DFT results

theta-Al2O3, V_O–V_O, charge +1, spin 1/2, on the O site with 3 Al at a mean 1.83 Å and the O site with 3 Al at a mean 1.79 Å, about C1 symmetry, nucleus: Al with 5 O at 1.83 to 1.96 Å, 3.23 Å from the atom with the most spin by PBEsol on HSE06 geometries (remark: this charge is never the stable one; the isotropic part lacks core polarization) → isotropic ²⁷Al hyperfine coupling a 34.9 MHz, axial ²⁷Al hyperfine coupling b (A∥ = a + 2b) 3.30 MHz
2H-AlN, Hf_Al–V_N, charge -1, spin 1/2, about C1 symmetry, nucleus: Al with 4 N at 1.87 to 1.90 Å, 3.32 Å from the atom with the most spin by r²SCAN on HSE06 geometries (remark: the isotropic part lacks core polarization) → isotropic ²⁷Al hyperfine coupling a 8.82 MHz, axial ²⁷Al hyperfine coupling b (A∥ = a + 2b) 0.66 MHz